Computed values

L12 NbRu3 [#221], substitutional lithium impurity at the niobium site, 1 in 8 by r2SCAN => length of lattice vector a 3.858 Å, ⟨d⟩ from the doped site to its 12 NNs 2.670 Å, relative change in volume per atom -1.026 %
La6IrTe2 [#157] by r2SCAN => length of lattice vector a 8.854 Å, length of lattice vector c 4.094 Å
Cs2NiCl5 [#107] by r2SCAN => length of lattice vector a 7.283 Å, length of lattice vector c 9.946 Å, density ρ 3.159 g cm⁻³, average nearest-neighbor distance 2.570 Å, average bond length from Cs to its 10 closest atoms 3.608 Å
Pb2CdS3 [Immm] by r2SCAN => length of lattice vector a 4.059 Å, unit-cell parameter b 5.896 Å, length of lattice vector c 12.31 Å
In3Te4 [#215] by r2SCAN => length of lattice vector a 6.452 Å
Y4RhNi3 [Pmm2], Fe substituting for Ni (site 1 of 3), 1 in 12 by r2SCAN => length of lattice vector a 3.891 Å, unit-cell parameter b 4.031 Å, length of lattice vector c 10.51 Å, ⟨d⟩ from the doped site to its 2 NNs 2.310 Å, relative change in volume per atom 0.993 %
SrTl, (110) film, about 8 Å thick by PBEsol => length of lattice vector a 4.021 Å, unit-cell parameter b 5.687 Å, average nearest-neighbor distance 3.459 Å, geometric thickness (center to center of the outermost atoms) 5.719 Å
W3Pd13 [#38], substitutional niobium impurity at the tungsten site (next to 11 Pd and 1 W), 1 in 6 by r2SCAN => length of lattice vector a 7.640 Å, unit-cell parameter b 7.924 Å, length of lattice vector c 7.927 Å, ⟨d⟩ from the doped site to its 12 NNs 2.763 Å, relative change in volume per atom 0.467 %
SrAgCrSe3 [#11], substitutional copper impurity at the silver site, 1 in 4 by r2SCAN => length of lattice vector a 7.794 Å, unit-cell parameter b 3.959 Å, length of lattice vector c 9.141 Å, ⟨d⟩ from the doped site to its 8 NNs 2.714 Å, relative change in volume per atom -0.756 %
Zr2CuGe4 [Cmcm] by PBEsol => length of lattice vector a 3.773 Å, unit-cell parameter b 33.08 Å, length of lattice vector c 3.764 Å, density ρ 7.584 g cm⁻³, average nearest-neighbor distance 2.624 Å, min. internuclear distance 2.451 Å
GeSb2Te4 [R3m], Zn substituting for Sb (site 1 of 2), 1 in 8 by r2SCAN+rVV10 => length of lattice vector a 4.194 Å, length of lattice vector c 42.23 Å, ⟨d⟩ from the doped site to its 6 NNs 2.918 Å, relative change in volume per atom -2.833 %
TiBrI2 [#38], substitutional tin impurity at the titanium site, 1 in 8 by r2SCAN+D3(BJ) => length of lattice vector a 6.526 Å, unit-cell parameter b 11.99 Å, length of lattice vector c 7.110 Å, ⟨d⟩ from the doped site to its 7 NNs 3.093 Å, relative change in volume per atom 3.559 %
Cu2GeSe3 [P31m], Al substituting for Ge, 1 in 6 by r2SCAN => length of lattice vector a 6.802 Å, length of lattice vector c 6.491 Å, ⟨d⟩ from the doped site to its 4 NNs 2.437 Å, relative change in volume per atom -0.595 %
InP, substitutional beryllium impurity at the indium site, 1 in 16 by PBEsol => length of lattice vector a 5.812 Å, ⟨d⟩ from the doped site to its 4 NNs 2.215 Å, relative change in volume per atom -3.309 %
Ba3SrMg8 [#160] by r2SCAN => length of lattice vector a 6.577 Å, length of lattice vector c 32.20 Å
LaGa3 [#194], substitutional silicon impurity at the gallium site, 1 in 18 by r2SCAN => length of lattice vector a 6.624 Å, length of lattice vector c 4.520 Å, ⟨d⟩ from the doped site to its 6 NNs 2.703 Å, relative change in volume per atom -0.715 %
Ag4TeSe5 [#87] by r2SCAN => length of lattice vector a 8.860 Å, length of lattice vector c 5.566 Å
Pb4SeTe3 [#6], substitutional antimony impurity at the lead site (site 3 of 4), 1 in 16 by r2SCAN => length of lattice vector a 7.708 Å, unit-cell parameter b 4.469 Å, length of lattice vector c 8.028 Å, ⟨d⟩ from the doped site to its 6 NNs 3.163 Å, relative change in volume per atom -0.501 %
MnVP2O8F2 [#2] by HSE06 => length of lattice vector a 5.051 Å, unit-cell parameter b 5.106 Å, length of lattice vector c 7.284 Å
Ru, gold at a substitutional site, 1 in 36 by r2SCAN => length of lattice vector a 2.708 Å, length of lattice vector c 4.278 Å, ⟨d⟩ from the doped site to its 12 NNs 2.730 Å, relative change in volume per atom 0.707 %
D022 VPd3, substitutional silver impurity at the palladium site (site 1 of 2), 1 in 24 by PBEsol (remark: doubtful) => length of lattice vector a 3.825 Å, length of lattice vector c 7.714 Å, ⟨d⟩ from the doped site to its 12 NNs 2.733 Å, relative change in volume per atom 0.647 %
SnPtO4 [#109] by HSE06 => length of lattice vector a 6.547 Å, length of lattice vector c 6.356 Å, density ρ 9.210 g cm⁻³, average nearest-neighbor distance 1.998 Å, min. internuclear distance 1.980 Å
Zr5AgSn3 [#193], substitutional cadmium impurity at the silver site, 1 in 4 by r2SCAN => length of lattice vector a 8.740 Å, length of lattice vector c 5.936 Å, ⟨d⟩ from the doped site to its 8 NNs 2.928 Å, relative change in volume per atom 0.299 %
Hf3Zr2S4Se6, substitutional bismuth impurity at the hafnium site (next to 6 Se) in a sheet, 1 in 6 by r2SCAN => length of lattice vector a 3.755 Å, unit-cell parameter b 16.47 Å, geometric thickness (center to center of the outermost atoms) 3.421 Å, ⟨d⟩ from the doped site to its 6 NNs 2.859 Å, relative variation of the area per atom 1.513 %